{"compound": "CoPtNi3Cu2Al7", "space_group": "Amm2, no. 38", "method": "r2SCAN", "magnetic moment per atom [μB/atom]": 0.06}